Calculated properties

Crystal, Symmetry, Method, Result
LiAg2VO4, P-1, r²SCAN, magnetic moment per atom 0.00 μ_B/atom
Y4MnN5, "Cmcm, #63", r²SCAN, formation energy -1.50 eV atom⁻¹
LuNbO3, "Immm, #71", r²SCAN, atomic volume 12.2 Å³ per atom
RbKAuBi, "Pbcm, #57", HSE06 with spin-orbit coupling, HSE06 Rashba fraction of the CBM spin texture 0.00 %; valley splitting at the valence band maximum (HSE06) 0.000 meV; difference between the minimum direct gap and the fundamental gap (HSE06+SOC) 0.18 eV